DFT results

MoOCl4 adsorbed on a full inhibitor layer of butanal (bound by butanal → C4H7O* + ½ H2; 5.9 per nm²), less one molecule per cell, on Mo (110), bare (lateral cell area 1.54 nm², under 10 Pa of gas) was studied in transition-state theory on rev-vdW-DF2//r2SCAN+rVV10 (remark: not checked against measurements; it binds more strongly between the inhibitors; the adsorbed precursor is ionized, so this holds only at about one per cell; with estimated vibrations), where its log10 of the equilibrium fractional coverage by the intact molecule, ignoring reactions (400 °C) equals -1.8.
Ru(CO)4 adsorbed on the Ru (0001) facet was studied in rev-vdW-DF2 (remark: this method missed its lab check; some starts fell apart, so it may be short-lived), where its adsorption energy (negative if bound) equals -4.19 eV and its formation energy (against Ru(s), CH4(g), H2O(g) and H2(g)) equals 4.84 eV.
Within HSE06//r2SCAN+rVV10, HF-adsorbed hydroxylated β-Ga2O3(010) (4.4 HF/nm² on a surface with 5.8 terminal and 5.8 bridging OH/nm²) (1.37 nm² surface cell) is found to have a highest occupied level of the slab's upper half (relative to vacuum) of -7.86 eV and a lowest unoccupied level of the slab's upper half (relative to vacuum) of -3.14 eV.
O_i in low-density a-InGaZnO4 (ρ = 5.53 g/cm³) (at a site where it rests at charge 0 as a peroxide ion, with O bonded to Zn at 2.06 Å, Ga at 2.23 Å, In at 2.43 Å, and O bonded to Zn at 2.03 Å, In at 2.19 Å) was studied in DD-PBE0 (remark: a learned potential made the glass; not checked against measurements, and a related check on crystals missed; a single hole may be bound too weakly; one site in one model), where its effective correlation energy U equals 0.11 eV.
the gas-phase reaction Y(OMe)3 + H2O → Y(OH)(OMe)2 + MeOH was studied in transition-state theory on ωB97M(2)//PBE0-D3(BJ) (remark: not checked against measurements; the saddle lies below the separated products; the reactants first form a complex; the barrier from the reactants' complex may be much higher), where its log10 of the rate per molecule in s⁻¹ under 100 Pa of the co-reactant (200 °C) equals 6.7 and its log10 of the rate per molecule in s⁻¹ under 100 Pa of the co-reactant (300 °C) equals 6.8.
An O atom (of a hydroxyl; neighbours Zn at 2.10 Å (which has 4 O), In at 2.25 Å (6 O), In at 2.32 Å (6 O); H at 0.973 Å; 0.97 Å from the defect) at interstitial H (charge +1; as a hydroxyl; nearest metals Zn at 2.3 Å, Zn at 2.5 Å, In at 2.5 Å, In at 2.7 Å and In at 2.9 Å) in amorphous indium gallium zinc oxide with an atomic ratio of In:Ga:Zn = 5:1:6 was studied in HSE06 on r2SCAN geometries (remark: such values missed their lab check; a learned potential made the glass), where its quadrupole coupling C_Q of ¹⁷O equals -6.33 MHz and its field-gradient asymmetry η equals 0.32.
Within r2SCAN, a Ga atom (bonded to 4 O; 3.22 Å from the defect) at interstitial H (charge -1; as H on metal; nearest metals In at 1.7 Å, Zn at 2.8 Å, In at 3.1 Å, Ga at 3.2 Å and Ga at 3.2 Å) in amorphous indium gallium zinc oxide with an atomic ratio of In:Ga:Zn = 3:2:1 (remark: not checked against measurements; a learned potential made the glass; usually not the lowest form at this charge; without the cell's charged background, about 0.2 eV higher per unit of positive charge; with the core hole its sign may differ) is found to have an initial-state Ga 1s binding-energy shift (relative to its element's mean in the defect-free film) of -0.06 eV and an initial-state Ga 1s binding-energy shift (relative to the same atom without the defect) of -0.02 eV.
Within HSE06 on r2SCAN+rVV10 geometries, the tetragonal polymorph of HfO2 (P42/nmc) with 12.5% of its cation sites taken by La and 6.25% by W (fully relaxed Hf26La4W2O64 supercell, one special quasi-random structure) (remark: not checked against measurements; the tetragonal cell is distorted, and is tetragonal only on average) is found to have a calculated band gap (counting any defect levels) of 4.4 eV.
the hcp-Re (31-44) twin GB was studied in r2SCAN (remark: this method missed its lab check), where its grain boundary energy equals 1.66 J/m² and its excess volume per area equals 0.25 Å.
gaseous Mn(MeCp)(CO)2 (name: dicarbonyl(methylcyclopentadienyl)manganese) was studied in ωB97X-D3(BJ) (remark: a ground state's spin is unsure), where its Hirshfeld charge on the Mn atom equals 0.07 e, its Hirshfeld charge on the methylcyclopentadienyl ligand equals 0.01 e, its Hirshfeld charge on each carbonyl ligand equals -0.04 e, its Hirshfeld spin population on the Mn atom equals 1.83, its Hirshfeld spin population on the methylcyclopentadienyl ligand equals 0.05 and its Hirshfeld spin population on each carbonyl ligand equals 0.06.
Ta(C2H5)Br4 adsorbed on Al-terminated Al3Ta(110) was studied in rev-vdW-DF2, where its net Bader charge on the adsorbate equals -1.66 e, its work function change on adsorption (one adsorbate per 1.4 nm²) equals 0.43 eV and its highest harmonic wavenumber of the adsorbate equals 2995 cm-1.
A Ru atom occupying a Ni lattice site (Ru_Ni) in NiSi [Pnma] (element-rich limits at μi = μi(pure element) or where a vacancy formation energy reaches zero, other compounds neglected) was studied in optB86b-vdW on r2SCAN geometries (remark: not checked against measurements), where its solution energy (Ni-rich, Ru from bulk Ru) equals -0.05 eV and its solution energy (Si-rich, Ru from bulk Ru) equals -1.03 eV.
A C atom occupying an Al lattice site (C_Al) in zinc-blende AlAs [F-43m] (q = -1, defect density 1×10²⁰ cm⁻³, RTA at 300 K, without phonon-carrier scattering) was studied in PBEsol (partly with r2SCAN force constants) + T-matrix and Boltzmann transport (remark: the same calculation in r2SCAN missed its lab check on dopants that give free carriers; the defect's scattering is probably a little low; from a small supercell, whose images affect the defect strongly), where its phonon frequency (below which 50% of the heat is carried) equals 1.7 THz and its phonon mean free path (below which 50% of the heat is carried) equals 190 nm.
Within r2SCAN+rVV10, O2 adsorbed on the hydroxylated (-111) surface of monoclinic HfO2 carrying 2.3 terminal OH, 2.3 bridging OH and 2.3 H2O per nm² (undissociated, 0.76 molecules/nm²) (remark: not checked against measurements) is found to have an adsorption energy (negative if bound) of -0.24 eV.
Within r2SCAN-D4/SMD//B3LYP-D4 with no outer waters, the aqueous conversion of [Sb(C2H6O7P2)(OH)(H2O)] (seesaw, singlet, ligand bound by 2 phosphoryl O, protonated at alcohol O and phosphoryl O ×2) to [Sb(C2H6O7P2)(OH)(H2O)2] (square pyramidal, singlet, ligand bound by 2 phosphoryl O, protonated at alcohol O and phosphoryl O ×2) (balanced by liquid water; ligand, in any protonation state: 1-hydroxyethane-1,1-diphosphonate) (remark: not checked against measurements) is found to have a standard Gibbs energy change at 25 °C of 2.8 kJ/mol.
Within r2SCAN with HSE06 band edges, an Ir atom occupying a Ti lattice site (Ir_Ti) in rutile TiO2 (under the most favourable growth conditions for the dopant, Δμ_Ir = -0.66 eV and Δμ_Ti = -7.76 eV relative to the elemental phases) (remark: not checked against measurements) is found to have a formation energy with Fermi level at valence band top (charge +3) of -2.52 eV, a formation energy with Fermi level at valence band top (charge +2) of -1.95 eV, a formation energy with Fermi level at valence band top (charge +1) of -0.92 eV, a formation energy with Fermi level at valence band top (charge 0) of 0.62 eV, a formation energy with Fermi level at valence band top (charge -1) of 2.45 eV and a formation energy with Fermi level in mid gap of 0.62 eV.